Within r2SCAN, Ta substituting for Hf in a sheet of HfTiS2Se2 (1 in 6) is found to have a WF of 5.33 eV.
Within r2SCAN, a (100) slab of Fe1 Hf6 Ni1 (#139) (t_film = 6.7 Å) is found to have a WF of 3.86 eV.
Within SG4, a (010) film of In3 Ir1 Rh2 (slab thickness ca. 13 Å, Miller indices {110} in the underlying cubic lattice, Zn substitution at the outermost In positions) is found to have a WF of 4.65 eV.
Within LDA, the (11-20) surface of U2PN2 (P-3m1) (5.6 Å film) is found to have a WF of 3.15 eV.
Within PBEsol, a (11-20) slab of Hf2 P1 Se1 (#160) (t_film = 5.4 Å) is found to have a WF of 3.77 eV.
Within r2SCAN, the (001) surface of NpAs (Fm-3m) (5.7 Å film) is found to have a WF of 3.49 eV.
Within HSE06, a (010) slab of Ba2 Ir1 O3 (#71) (t_film = 4.0 Å) (remark: doubtful) is found to have a WF of 1.51 eV.
A (001) slab of Pu (#70) (t_film = 10.5 Å) was studied in PBEsol, where its WF equals 3.56 eV.
Within SCAN+rVV10, a (100) slab of Ca1 Ga1 Ir2 Si1 (#129) (t_film = 8.2 Å) is found to have a WF of 4.29 eV.
A (110) slab of Cu4 Mg5 Pd1 (#123) (t_film = 6.6 Å) was studied in PBEsol, where its WF equals 4.06 eV.
A (001) slab of Ag3 Au4 In2 (#12) (t_film = 8.4 Å) was studied in TM, where its WF equals 4.37 eV.
Within r2SCAN, a (110) slab of Al4 Ru5 W1 (#123) (t_film = 8.4 Å) is found to have a WF of 4.82 eV.